DFT-r2SCAN run on Ba2Sr3CaO6 (C2) (remark: doubtful: two programs disagree under PBEsol) finished: theoretical energy gap = 3.19 eV
r2SCAN+D4 run on ordered Sb2Se0.5Te2.5 (Imm2) finished: theoretical energy gap = 0.00 eV